Σ51 (551)[1-10] symmetric tilt grain boundary in fcc Ir by LAK + Landauer transport (remark: the same calculation in r2SCAN missed its lab check) => AR 0.621 fΩ m², mean electron reflection probability 55.1 %, area-normalised Landauer conductance, G/A 0.8863 ×10¹⁵ S/m²
the Σ57 (227)[1-10] symmetric tilt grain boundary in CsCl-type RuAl by r²SCAN + Landauer transport (remark: this method missed its lab check on pure metals' clean boundaries) => AR 0.908 fΩ m², mean electron reflection probability 54.6 %, area-normalised Landauer conductance, G/A 0.6013 ×10¹⁵ S/m²
12.7° [110] asymmetric tilt grain boundary (6̄ 6 7)/(7̄ 7 5) in fcc Cu by r²SCAN + Landauer transport (remark: this method missed its lab check; a lower structure may exist; may depend on the cell's size; may not be converged) => AR 0.135 fΩ m², average electron reflection coefficient, incident from the (6̄ 6 7) grain 12.9 %, average electron reflection coefficient, incident from the (7̄ 7 5) grain 13.3 %, area-normalised Landauer conductance, G/A 0.9693 ×10¹⁵ S/m²
Ti substituting for Si at the asymmetric 82° grain boundary (-1 3 -2)/(-1 0 1) in C54 TiSi2, lowest arrangement found, 4.97 antisite atoms per nm², with a the shortest axis and c the longest by r²SCAN + Landauer transport (remark: this method missed its lab check on pure metals' clean boundaries; a lower structure may exist; without spin, though a magnetic state lies lower) => AR 2.29 fΩ m², average electron reflection coefficient, incident from the (1̄ 3 2̄) grain 58.8 %, average electron reflection coefficient, incident from the (1̄ 0 1) grain 59.8 %, area-normalised Landauer conductance, G/A 0.2590 ×10¹⁵ S/m²
Σ3 (111)[1-10] symmetric tilt grain boundary in L12 Al3Sc by r²SCAN + Landauer transport (remark: this method missed its lab check on pure metals' clean boundaries) => AR 0.710 fΩ m², mean electron reflection probability 27.9 %, area-normalised Landauer conductance, G/A 0.3930 ×10¹⁵ S/m²
the Σ3 (33-1)/(1 1 13)[1-10] asymmetric tilt grain boundary in fcc Al by r²SCAN + Landauer transport (remark: this method missed its lab check; a lower structure may exist) => AR 0.237 fΩ m², average electron reflection coefficient, incident from the (331̄) grain 22.9 %, average electron reflection coefficient, incident from the (1 1 13) grain 27.3 %, area-normalised Landauer conductance, G/A 1.061 ×10¹⁵ S/m²
body-centred cubic W(110) / S / body-centred cubic W(110) stack with S at 3.5 × 10¹⁴ cm⁻², bottom-up layer sequence, 0° between close-packed rows by PBEsol + Landauer transport (remark: the same calculation in r2SCAN missed its lab check on sharp joins of pure metals; an idealized interface) => AR 0.553 fΩ m², mean electron reflection probability 33.0 %, area-normalised Landauer conductance, G/A 0.5967 ×10¹⁵ S/m²
the Σ59 (3 3 10)[1-10] symmetric tilt grain boundary in bcc Nb by r²SCAN + Landauer transport (remark: this method missed its lab check) => AR 0.761 fΩ m², mean electron reflection probability 59.2 %, area-normalised Landauer conductance, G/A 0.7786 ×10¹⁵ S/m²
the Σ3 (111)[1-10] symmetric tilt grain boundary (coherent twin) in fcc Ag by LAK + Landauer transport (remark: the same calculation in r2SCAN missed its lab check) => AR 0.00887 fΩ m², mean electron reflection probability 0.764 %, area-normalised Landauer conductance, G/A 0.8614 ×10¹⁵ S/m²
Σ3 CSL asymmetric tilt boundary in bcc Mo (GB planes (221̄) and (001), rotation axis [11̄0]) by LAK + Landauer transport (remark: the same calculation in r2SCAN missed its lab check) => AR 1.01 fΩ m², average electron reflection coefficient, incident from the (221̄) grain 53.4 %, average electron reflection coefficient, incident from the (001) grain 55.2 %, area-normalised Landauer conductance, G/A 0.5360 ×10¹⁵ S/m²
Σ29 (423)[11-2] symmetric tilt grain boundary in bcc Ta by PBEsol + Landauer transport (remark: the same calculation in r2SCAN missed its lab check) => AR 0.644 fΩ m², mean electron reflection probability 53.2 %, area-normalised Landauer conductance, G/A 0.8266 ×10¹⁵ S/m²
asymmetric 35.4° grain boundary (1 -4 1)/(-11 -4 5) (Σ27) in fcc Au by LAK + Landauer transport (remark: the same calculation in r2SCAN missed its lab check; a form of nearly equal energy has another resistance) => AR 0.205 fΩ m², average electron reflection coefficient, incident from the (1 4̄ 1) grain 15.6 %, average electron reflection coefficient, incident from the (1̄1 4̄ 5) grain 14.8 %, area-normalised Landauer conductance, G/A 0.7447 ×10¹⁵ S/m²